Computed values

rev-vdW-DF2 predicts that CH2CCHC(CH)O adsorbed on Al/Ru-terminated RuAl(110) has a smallest bond length between C of the adsorbate and Ru of the surface of 2.05 Å, a smallest bond length between C of the adsorbate and Al of the surface of 2.01 Å, a smallest bond length between O of the adsorbate and Al of the surface of 1.83 Å, a longest C-C bond length in the adsorbate of 1.46 Å and a C-O bond length of the adsorbed species of 1.35 Å. rev-vdW-DF2 gives CH3CHI on Cl-precovered Ru(0001) (5.9 Cl/nm²) (surface cell area 1.02 nm²) a smallest bond length between C of the adsorbate and Ru of the surface of 2.09 Å, a smallest bond length between I of the adsorbate and Ru of the surface of 2.70 Å, a C-H bond length of the adsorbed species of 1.10 Å, a carbon–carbon bond length in the adsorbate of 1.50 Å and a C-I bond length of the adsorbed species of 2.37 Å.